Computed values

According to HSE06 on r2SCAN geometries, an In atom (neighbours O at 2.05, 2.08, 2.09, 2.26 and 2.45 Å; nearest metal Zn at 2.92 Å; 6.3 Å from the defect) at an O vacancy holding one H (charge 0; as H on metal; the missing O was bonded to 2 In and 1 Ga; nearest metals Ga at 1.7 Å, In at 2.0 Å, In at 2.4 Å, Ga at 3.3 Å and Zn at 3.4 Å) in a-InGaZnO4 obtained at a quenching rate of 3 K ps⁻¹ (remark: not checked against measurements; a learned potential made the glass; it may ionize in a larger cell; this method's Ga and In couplings were 30 to 70% too small in two measured radicals; the isotropic part lacks core polarization; this form is never the stable one in HSE06) has a ¹¹⁵In hyperfine tensor average (A_xx + A_yy + A_zz)/3 of 248 MHz, a smallest-magnitude principal value of the ¹¹⁵In hyperfine tensor of 243 MHz, a principal value of A(¹¹⁵In) with the second-largest magnitude of 243 MHz and a largest-magnitude eigenvalue of the In-115 hyperfine matrix of 257 MHz.